DFT results

Formula, Space group, Theory, Remark, Formation energy [eV/atom]
LuYPCl, "R3m, no. 160", PET-OMAD-S (machine-learned potential), doubtful: it relaxed to a cell whose proportions differ from the given one's by over 8%, -1.50
SnGe2SiO8, "P-1, no. 2", SevenNet-l3i5+D3(BJ) (machine-learned potential), -, -1.92
LiNa2AgO2, "C2/c, no. 15", PBEsol, doubtful: it includes the strain energy of another functional's geometry, -1.05
LiNbS3, "R3c, no. 161", PBEsol, doubtful: it includes the strain energy of another functional's geometry, -0.96
ordered PdSi0.5Ge0.5, "Pmc21, no. 26", SevenNet-0 (machine-learned potential), -, -0.51
Fe4Sb3AsS4, "P1, no. 1", PBEsol, -, -0.51
NbMoN2, P-6m2, PBEsol, -, -0.89
CoPt2Si6, "Immm, no. 71", PW91, -, -0.44
Sr2CuO3, Immm, PBEsol, -, -2.30
In3PAs2, "Imm2, no. 44", PET-OMat-S (machine-learned potential), -, -0.23
Sn2Ge3Si7, "Cm, no. 8", PBE, -, 0.09
HgZnSeSO8, "Pm, no. 6", PW91, -, -0.98